First-principles data

With HSE06, we obtain for Al5 As4 In1 P2 (P3m1, no. 156) (P = 0.5 GPa) a calculated lowest direct band-gap energy E<sub>dir</sub> of 1.987 eV and a directional harmonic mean hole mass ⟨1/m<sub>h</sub>*⟩⁻¹ of 0.308 m₀.
With HSE06+D3, we obtain for bismuth selenoiodide (BiSeI) (P2<sub>1</sub>/m, no. 11) a volumetric mass density of 6.256 g/cm3, a ⟨d<sub>NN</sub>⟩ of 2.930 Å, a cell length a of 6.923 Å, a b-axis lattice constant of 4.229 Å, a lattice constant c of 7.530 Å and a conventional-cell β of 92.73 degrees. Experiment gives BiSeI (Pnma) a density of 7.16 g/cm³ (298 K, X-ray).
Calculations on Ga4 Mn1 (Im-3m, no. 229) with PBEsol+DMFT yield a largest lasting magnetic moment of any d shell in the paramagnetic regime of 0.651 Bohr magnetons, an instantaneous d-shell moment (maximum over sites) of 1.992 Bohr magnetons and an effective mass enhancement of 1.685.
With PET-OMat-S (machine-learned potential), we obtain for Ni2 Rh1 Ru7 (P3m1, no. 156) a formation energy per atom of 0.06 eV atom⁻¹.